With r²SCAN, we obtain for ZnMg5Se3Te3 [P3m1] (under biaxial strain of +0.75% in the (11-20) plane) a directionally averaged hole effective mass (harmonic mean) of 0.407 mₑ, an elastic strain energy of 0.712 meV/atom and an average of the two in-plane principal stresses (tension taken as positive) of 0.546 GPa.

With PET-OMat-S (machine-learned potential), we obtain for PbCuDy [P42/mmc] a total-energy difference E − E(ordered F-43m) of 311.8 meV/atom.

With PET-MAD-S 1.6+D3(BJ) (machine-learned potential), we obtain for Si2C3 [C2/m] (+1% axial strain in the [100] direction) a volume of 9.9 Å³ per atom.

Calculations on FeKO3 [R-3] with HSE yield a computed lowest direct band-gap energy E_dir of 2.437 eV and a maximum spin magnetic moment on a single atom of 2.882 μ_B.

With MACE-MPA-0 (machine-learned potential), we obtain for Ge7Si [P-43m] a modulus of rigidity (Hill average) of 43.23 GPa, a Young's modulus (Voigt–Reuss–Hill average) of 108.8 GPa, an elastic stiffness c11 of 115.6 GPa, an elastic stiffness c12 of 55.09 GPa, an elastic stiffness c44 of 54.90 GPa and a Poisson's ratio (Voigt–Reuss–Hill average) of 0.259.

With MACE-MPA-0 (machine-learned potential), we obtain for Pb2SnHgTe4 [P2/m] a volume of 33.0 Å³ per atom.

With PET-MAD-S 1.6 (machine-learned potential), we obtain for Ag2SrGeS3Se [P1] a volume of 23.4 Å³ per atom.

Calculations on V2Hf3C3N2 [I4/mmm] (fixed Hf3Nb2C3N2 cell) with HSE yield an average DOS within approximately ±0.2 eV of the Fermi level of 0.338 states/eV per atom.

Calculations on Sc3LaO6 [Imm2] (under biaxial strain of -0.5% in the (010) plane) with SevenNet-0+D3(BJ) (machine-learned potential) yield an elastic strain energy of 0.625 meV/atom and an average of the two in-plane principal stresses (tension taken as positive) of -1.607 GPa.

With HSE, we obtain for ZnCdMg2S4 [Cm] (at a pressure of 6 GPa) a computed lowest direct band-gap energy E_dir of 3.532 eV.

Calculations on Lu2BaO4 [Fd-3m] with MACE-MPA-0 (machine-learned potential) (remark: without LO-TO splitting) yield a highest Γ-point phonon frequency of 553 cm-1.

With vdW-DF3-opt1, we obtain for Ni2GeS4 [Fd-3m] an average DOS within approximately ±0.4 eV of the Fermi level of 0.670 states/eV per atom.

With HSE12s, we obtain for a sheet of WMoO6 (-0.8% biaxial strain in its plane) (remark: doubtful) an ionization potential (IP) of 9.56 eV.

Calculations on MnIr5Nb2 [Amm2] with vdW-DF-cx yield a magnetic moment per atom of 0.29 μ_B/atom.

With LDA, we obtain for TiInCl6 [R-3] (remark: without LO-TO splitting) a highest Γ-point phonon frequency of 294 cm-1.

With GGA-PBEsol, we obtain for Ge4SSeTe2 [P-4m2] a volume of 24.6 Å³ per atom.

With HSE, we obtain for CoOF [P41212] (up-down-up-down spin configuration) a maximum spin magnetic moment on a single atom of 1.740 μ_B and a ΔE with respect to the parallel-spin start of -9.623 meV per Co atom.

With HSE06@PBE, we obtain for LuGaO3 [C2/m] a computed VBM–CBM gap of 5.10 eV.

With PBEsol+D3(BJ), we obtain for CdMg3F8 [Cmmm] a computed lowest direct band-gap energy E_dir of 5.227 eV.

With HSE, we obtain for Ga4Y5 [C2/m] an average DOS within approximately ±0.2 eV of the Fermi level of 0.503 states/eV per atom.

With RPA@r2SCAN, we obtain for PdPtSi2 [R3m] (remark: doubtful: it includes the strain energy of another functional's geometry) a formation enthalpy of -0.23 eV per atom.

Calculations on Fe3Ru5 [P2/m] with HSE yield an average DOS within approximately ±0.4 eV of the Fermi level of 0.673 states/eV per atom, a spin polarization P close to the Fermi level of -6.83 % and a maximum spin magnetic moment on a single atom of 3.304 μ_B.

With LDA, we obtain for Ge2H4O2SSe [Pc] a computed lowest direct band-gap energy E_dir of 2.478 eV.

With mBEEF, we obtain for Ti2Pr2O5S2 [I4/mmm] a maximum spin magnetic moment on a single atom of 1.917 μ_B.

Calculations on BaMgSeSO8 [R3] with CHGNet 0.3.0 (machine-learned potential) yield a volume of 14.0 Å³ per atom.

Calculations on GaLaBi2O6 [R3] (fixed Bi2LaAlO6 cell) with HSE yield a computed VBM–CBM gap of 4.07 eV.

With PET-MAD-S 1.6 (machine-learned potential), we obtain for Cu2MgSrAs2 [P-3m1] a volume of 19.1 Å³ per atom.

With GGA-PBEsol, we obtain for FeLa2LiO6 [R-3] (ε = +1.5% along [0001], all other strain components zero) (remark: not the ground state) a maximum spin magnetic moment on a single atom of 2.292 μ_B, an elastic strain energy of 1.730 meV/atom and a stress along the uniaxial loading direction (positive for tension) of 3.726 GPa.

With PET-OMat-S (machine-learned potential), we obtain for ZnCu2SiS2Se2 [P1] (remark: without LO-TO splitting) a highest Γ-point phonon frequency of 451 cm-1.

With BEEF-vdW, we obtain for MnFePtCo [Imm2] (-3.6% uniaxial strain along [100], other dimensions held) a magnetic moment per atom of 0.00 μ_B/atom.

Calculations on IrCoTa2Ge2 [Pmc21] (under biaxial strain of +2.4% in the (100) plane) with r2SCAN-L yield a computed VBM–CBM gap of 0.00 eV.

With r²SCAN, we obtain for AlScMgTe4 [I-4] an elastic stiffness c13 of 18.95 GPa, an elastic stiffness c33 of 33.17 GPa, an elastic stiffness c44 of 13.60 GPa, a Poisson's ratio (Voigt–Reuss–Hill average) of 0.306, a polycrystalline P-wave velocity of 3.116 km/s and a polycrystalline shear wave velocity of 1.648 km/s.